Calculated properties

r²SCAN gives 4H-ZnS a unit-cell parameter a of 3.808 Å, a unit-cell edge length c of 12.46 Å, a volumetric mass density of 4.137 g/cm³, a mean distance to the closest neighbouring atom of 2.333 Å and an avg. distance from S to its 4 NNs of 2.333 Å. As measured, it has a = 3.82, c = 12.48 Å (4H). As measured, ZnS (phase not stated) has a density of 4.09 g/cm³ (300 K). PBEsol+DMFT gives TiPt4 in R-3m a maximum long-time d-shell magnetic moment in the paramagnetic phase of 0.133 μB, a largest unscreened (instantaneous) d-shell local moment of 1.607 μB and a quasiparticle mass renormalisation of 1.045. LDA gives Zn2CrWN4 in P3m1 (2 + 2 superlattice) a density of states within about 0.4 eV of the Fermi energy of 0.144 states/eV per atom. SevenNet-0 (machine-learned potential) gives MgLaCu2 in P6_3/mmc an atomic volume of 20.7 Å³ per atom.